Calculated properties

According to rev-vdW-DF2, Fe lattice-matched in-plane to an V(100) substrate (remark: the same calculation in r2SCAN+rVV10 missed its lab check on wetting) has an energy per atom to add monolayer 1 from the unstrained bulk metal (negative if it wets) of -0.16 eV, an energy per atom to add monolayer 2 from the unstrained bulk metal of -0.02 eV, an energy per atom to add monolayer 3 from the unstrained bulk metal of 0.02 eV, a change in surface energy from the first monolayer, against the bulk metal of -0.29 J/m², a binding energy per atom of the first monolayer against free atoms (positive if bound) of 5.19 eV and an energy per atom to bury the first monolayer under the substrate's top layer of -0.02 eV.
At the RPBE level, Mo lattice-matched in-plane to an Au(100) substrate (remark: the same calculation in r2SCAN+rVV10 missed its lab check on wetting) shows an energy per atom to add monolayer 1 from the unstrained bulk metal (negative if it wets) of 1.94 eV, an energy per atom to add monolayer 2 from the unstrained bulk metal of -0.31 eV, an energy per atom to add monolayer 3 from the unstrained bulk metal of 0.54 eV, a change in surface energy from the first monolayer, against the bulk metal of 3.53 J/m², a binding energy per atom of the first monolayer against free atoms (positive if bound) of 3.71 eV and an energy per atom to bury the first monolayer under the substrate's top layer of -1.25 eV.
According to rev-vdW-DF2, Re lattice-matched in-plane to an Fe(100) substrate (remark: the same calculation in r2SCAN+rVV10 missed its lab check on wetting) has an energy per atom to add monolayer 1 from the unstrained bulk metal (negative if it wets) of 0.49 eV, an energy per atom to add monolayer 2 from the unstrained bulk metal of 0.20 eV, an energy per atom to add monolayer 3 from the unstrained bulk metal of 0.08 eV, a change in surface energy from the first monolayer, against the bulk metal of 1.00 J/m², a binding energy per atom of the first monolayer against free atoms (positive if bound) of 7.59 eV and an energy per atom to bury the first monolayer under the substrate's top layer of -0.27 eV.
At the rev-vdW-DF2 level, pseudomorphic Mo on Al(111) (remark: the same calculation in r2SCAN+rVV10 missed its lab check on wetting) shows an energy per atom to add monolayer 1 from the unstrained bulk metal (negative if it wets) of 1.03 eV, an energy per atom to add monolayer 2 from the unstrained bulk metal of 0.08 eV, an energy per atom to add monolayer 3 from the unstrained bulk metal of 0.34 eV, a change in surface energy from the first monolayer, against the bulk metal of 2.34 J/m², a binding energy per atom of the first monolayer against free atoms (positive if bound) of 5.73 eV and an energy per atom to bury the first monolayer under the substrate's top layer of -1.07 eV.
According to r2SCAN+rVV10, a coherent epitaxial Ag layer on the clean TiN(111) surface with Ti as the outermost substrate layer (remark: this method missed its lab check on wetting; the slab's magnetism may be an artefact) has an energy per atom to add monolayer 1 from the unstrained bulk metal (negative if it wets) of -0.50 eV, an energy per atom to add monolayer 2 from the unstrained bulk metal of -0.04 eV, an energy per atom to add monolayer 3 from the unstrained bulk metal of 0.06 eV, a change in surface energy from the first monolayer, against the bulk metal of -1.04 J/m² and a binding energy per atom of the first monolayer against free atoms (positive if bound) of 3.67 eV.
At the RPBE level, V lattice-matched in-plane to an Pt(100) substrate (remark: the same calculation in r2SCAN+rVV10 missed its lab check on wetting) shows an energy per atom to add monolayer 1 from the unstrained bulk metal (negative if it wets) of -0.15 eV, a change in surface energy from the first monolayer, against the bulk metal of -0.29 J/m², a binding energy per atom of the first monolayer against free atoms (positive if bound) of 4.98 eV and an energy per atom to bury the first monolayer under the substrate's top layer of -1.69 eV.
At the RPBE level, Ir lattice-matched in-plane to an Ag(100) substrate (remark: the same calculation in r2SCAN+rVV10 missed its lab check on wetting) shows an energy per atom to add monolayer 1 from the unstrained bulk metal (negative if it wets) of 2.08 eV, an energy per atom to add monolayer 2 from the unstrained bulk metal of -0.31 eV, an energy per atom to add monolayer 3 from the unstrained bulk metal of 0.34 eV, a change in surface energy from the first monolayer, against the bulk metal of 3.76 J/m², a binding energy per atom of the first monolayer against free atoms (positive if bound) of 4.45 eV and an energy per atom to bury the first monolayer under the substrate's top layer of -0.72 eV.
At the RPBE level, Cu lattice-matched in-plane to an W(110) substrate (remark: the same calculation in r2SCAN+rVV10 missed its lab check on wetting) shows an energy per atom to add monolayer 1 from the unstrained bulk metal (negative if it wets) of -0.34 eV, an energy per atom to add monolayer 2 from the unstrained bulk metal of 0.04 eV, an energy per atom to add monolayer 3 from the unstrained bulk metal of 0.15 eV, a change in surface energy from the first monolayer, against the bulk metal of -0.75 J/m², a binding energy per atom of the first monolayer against free atoms (positive if bound) of 3.37 eV and an energy per atom to bury the first monolayer under the substrate's top layer of 1.39 eV.
According to rev-vdW-DF2, Zn lattice-matched in-plane to an W(110) substrate (remark: the same calculation in r2SCAN+rVV10 missed its lab check on wetting) has an energy per atom to add monolayer 1 from the unstrained bulk metal (negative if it wets) of -0.76 eV, an energy per atom to add monolayer 2 from the unstrained bulk metal of -0.04 eV, an energy per atom to add monolayer 3 from the unstrained bulk metal of 0.04 eV, a change in surface energy from the first monolayer, against the bulk metal of -1.70 J/m², a binding energy per atom of the first monolayer against free atoms (positive if bound) of 1.86 eV and an energy per atom to bury the first monolayer under the substrate's top layer of 1.59 eV.
According to r2SCAN+rVV10, Nb lattice-matched in-plane to an Os(0001) substrate (remark: this method missed its lab check on wetting) has an energy per atom to add monolayer 1 from the unstrained bulk metal (negative if it wets) of -0.12 eV, an energy per atom to add monolayer 2 from the unstrained bulk metal of 0.25 eV, an energy per atom to add monolayer 3 from the unstrained bulk metal of 0.35 eV, a change in surface energy from the first monolayer, against the bulk metal of -0.30 J/m², a binding energy per atom of the first monolayer against free atoms (positive if bound) of 6.88 eV and an energy per atom to bury the first monolayer under the substrate's top layer of 0.23 eV.
According to RPBE, Mg grown pseudomorphically on the clean (100) surface of cubic TaN (remark: the same calculation in r2SCAN+rVV10 missed its lab check on wetting; depends on the slab's thickness, as the crystal is unstable; a soft, vacancy-free slab, unlike the real crystal; the slab's layers can slide, which moves energies by 0.2 eV) has an energy per atom to add monolayer 1 from the unstrained bulk metal (negative if it wets) of -0.03 eV, an energy per atom to add monolayer 2 from the unstrained bulk metal of 0.02 eV, a change in surface energy from the first monolayer, against the bulk metal of -0.06 J/m² and a binding energy per atom of the first monolayer against free atoms (positive if bound) of 1.37 eV.